Simulation summary

| Compound | Method | Remark | ΔE_seg (reference: same defect in bulk TaN, negative = segregation favored) [eV] |
|---|---|---|---|
| diffusion of the pair of substitutional Cl and a vacancy on N sites along the Σ7 (21-30) twin boundary in WC-type TaN | PBEsol | not checked against measurements; not relaxed in its magnetic state | -5.19 |